{"compound": "C1 Mn2", "space_group": "C2/m, monoclinic", "system": "spins up-down-up-down", "method": "PBEsol", "calculated energy band gap [eV]": 0.00}
{"compound": "Ag1 Al1 Mg2 Te4", "space_group": "I-42m, tetragonal", "method": "PBEsol", "heat of formation [eV atom⁻¹]": -0.55}
{"compound": "Ba1 Pt4 Sr3 Te4", "space_group": "C2/m, monoclinic", "method": "r2SCAN+D3(BJ)-ATM", "mean atomic volume [Å^3/atom]": 26.8}
{"compound": "AuCo4NiSn2", "space_group": "Amm2", "method": "EV93", "density of electronic states g(E) within roughly 0.2 eV on either side of the Fermi level [states/eV per atom]": 0.908, "spin polarisation near the Fermi level [%]": -40.25, "max. atomic spin moment ms [μ_B]": 1.067}
{"compound": "Cr3 Re2 W6", "space_group": "C2/m, monoclinic", "method": "PBEsol", "density of electronic states g(E) within roughly 0.4 eV on either side of the Fermi level [states/eV per atom]": 0.865, "G_Hill [GPa]": 137.5, "VRH Young's modulus [GPa]": 360.3, "isotropic Poisson ratio (VRH)": 0.310, "longitudinal sound velocity vl (polycrystalline) [km s⁻¹]": 5.411, "isotropic aggregate VS [km s⁻¹]": 2.836}
{"compound": "HfZrVSe6", "space_group": "R3", "method": "rVV10", "heat of formation [eV atom⁻¹]": -1.03}
{"compound": "S2 Se4 W1 Zr2", "space_group": "P3m1, trigonal", "method": "vdW-DF-cx", "calculated energy band gap [eV]": 0.00}
{"compound": "Ca1 Hf1 N2 O8", "space_group": "P-3, trigonal", "system": "on the lattice of SrHfN2O8", "method": "PBEsol", "remark": "doubtful", "directionally averaged hole effective mass (harmonic mean) [m0]": 1.714}
{"compound": "ScSb3Se4Te2", "space_group": "Cm", "system": "-3% uniaxial strain along [010], other dimensions held", "method": "LDA", "directionally averaged hole effective mass (harmonic mean) [m0]": 0.459}
{"compound": "Si6C5Sn", "space_group": "P3m1", "system": "at 1.5 GPa", "method": "HSE06", "calculated energy band gap [eV]": 0.00}
{"compound": "RhC6N6H3", "space_group": "P-31m, trigonal", "method": "r²SCAN", "mean atomic volume [Å^3/atom]": 13.6}
{"compound": "AlB2N3", "space_group": "C2/m", "system": "at 1.5 GPa", "method": "r2SCAN+rVV10", "CBM effective mass [m0]": 0.63}
{"compound": "Nb3B2", "space_group": "P4/mbm", "method": "LDA", "density of electronic states g(E) within roughly 0.2 eV on either side of the Fermi level [states/eV per atom]": 0.270}
{"compound": "Ba2 I6 Sr1", "space_group": "P-62m, hexagonal", "method": "PBEsol", "Debye temperature from elastic wave velocities [K]": 146.3}
{"compound": "Co3 Ru1 Si8", "space_group": "Cmmm, orthorhombic", "method": "r²SCAN", "unit-cell edge length a [angstrom]": 7.573, "lattice parameter b [angstrom]": 10.98, "c-axis lattice parameter [angstrom]": 3.778, "density ρ [g/cc]": 5.312, "average nearest-neighbour interatomic distance [angstrom]": 2.306}
{"compound": "Al1 Hf1 Ti1", "space_group": "P6_3/mmc, hexagonal", "method": "MACE-MPA-0 (machine-learned potential)", "lowest ω_opt(Γ) (< 0 if imaginary) [1/cm]": 58.42}
{"compound": "Ag1 Al8 Ir1 Pt4", "space_group": "P2/m, monoclinic", "method": "PBEsol", "Debye temperature from elastic wave velocities [K]": 354.4}
{"compound": "TiAlO3", "space_group": "R-3", "method": "r²SCAN", "unit-cell edge length a [angstrom]": 4.897, "c-axis lattice parameter [angstrom]": 13.78, "density ρ [g/cc]": 4.278, "average nearest-neighbour interatomic distance [angstrom]": 1.886, "minimum distance from Al to its nearest neighbors [angstrom]": 1.855, "first-shell Al bond distance (max.) [angstrom]": 1.975}
{"compound": "Ag6 Hf1 Mg3 Ti2", "space_group": "Cmmm, orthorhombic", "system": "-2% uniaxial strain along [100]", "method": "MS-PBEl", "magnetization M [μB/atom]": 0.28}
{"compound": "Al1 In6 P5 Sb2", "space_group": "R3m, rhombohedral", "system": "+1.2% biaxial strain in the (0001) plane", "method": "r²SCAN", "unit-cell edge length a [angstrom]": 4.305, "c-axis lattice parameter [angstrom]": 73.12, "density ρ [g/cc]": 4.731, "average nearest-neighbour interatomic distance [angstrom]": 2.583, "minimum distance from Sb to its nearest neighbors [angstrom]": 2.656, "first-shell Sb bond distance (max.) [angstrom]": 2.825}
{"compound": "C8 Cr2 Sr3", "space_group": "R-3m, rhombohedral", "method": "PBEsol", "heat of formation [eV atom⁻¹]": 0.56}
{"compound": "KNbO3", "space_group": "Pm-3m", "system": "at 12 GPa", "method": "DD-r2SCANH", "calculated minimum direct band gap [eV]": 4.172}
{"compound": "Zr2Ti4GeAs2", "space_group": "Amm2", "system": "at 4.5 GPa", "method": "AM05", "density of electronic states g(E) within roughly 0.2 eV on either side of the Fermi level [states/eV per atom]": 0.541}
{"compound": "Hg1 Mg1 Se4 Zn2", "space_group": "Aem2, orthorhombic", "method": "HSE06", "density ρ [g/cc]": 5.498, "average nearest-neighbour interatomic distance [angstrom]": 2.505, "unit-cell edge length a [angstrom]": 8.347, "lattice parameter b [angstrom]": 8.325, "c-axis lattice parameter [angstrom]": 11.68}